First-principles data

DFT-HSE06 run on Si, Os interstitial defect (Os_i), charge +1, spin 1/2, about D2d symmetry, nucleus: Si with 4 Si at 2.35 Å, 5.95 Å from the atom with the most spin, mean of 4 alike (remark: sensitive to the k-mesh; the isotropic part lacks core polarization) finished: eigenvalue of A(²⁹Si) closest to zero = -6.11 MHz, middle principal silicon-29 HFC value by magnitude = -6.32 MHz, ²⁹Si A-tensor eigenvalue of greatest magnitude = -8.71 MHz